Computed values

PBEsol ΔSCF on r2SCAN+rVV10 geometries gives a surface Ir atom (bonded to H and 9 Ir, and to P of the adsorbate; 0.2 Å above the adsorbate-free surface's top heavy atom) beside reacted PH3 (split into PH2 (on Ir) and H (on Ir)) on bare Ir(111) (coverage 0.98 per nm²) (remark: its lab check passed, but had no case like this; other products may be lower) a core-level Ir 4f7/2 binding energy (from the Fermi level, calibrated to one measured line) of 60.61 eV and a core-level Ir 4f7/2 binding-energy shift (relative to the substrate's own line) of -0.20 eV.